Simulation summary

1. orthorhombic CaSr₂ONF [Imm2, orthorhombic]: DFT (r2SCAN) calculated density 4.32 g/cm³, energy above the convex hull of competing phases 50 meV atom⁻¹, atomisation energy per atom 4.77 eV per atom